First-principles data

Formula; System; Theory; Remark; Result
amorphous InGaZnO4 surface with an OH density of 6.9 nm⁻²; reaction O-H* + SiMe3(NMe2) → O-SiMe3* + HNMe2 (SiMe3(NMe2) = (dimethylamino)trimethylsilane), lateral cell area: 1.16 nm²; HSE06-D3(BJ)//r²SCAN+rVV10; "r2SCAN+rVV10 missed its lab check on barriers; one patch of a glass that a learned potential made; the slab has a lower form"; "surface reaction barrier starting from the adsorbed state 0.68 eV; transition-state energy relative to the separated reactants -0.40 eV"
densified SiO2 glass; one CO2 molecule, single-cell bottleneck in a ring containing 8 silicon and 8 oxygen atoms, center-to-nearest-atom distance 1.85 Å in the pristine glass, closest approach 2.39 Å between C and O, evaluated at the transition state; r²SCAN+rVV10; the glass is a bond-switching model; "guest harm. vib. freq. (highest, glass fixed) 2440 cm-1; 2nd highest harmonic vibrational wavenumber of the guest in the rigid glass 1370 cm-1; 3rd highest harmonic vibrational wavenumber of the guest in the rigid glass 620 cm-1; guest harm. vib. freq. (4th highest, glass fixed) 590 cm-1; guest harm. vib. freq. (5th highest, glass fixed) 360 cm-1; guest harm. vib. freq. (6th highest, glass fixed) 230 cm-1"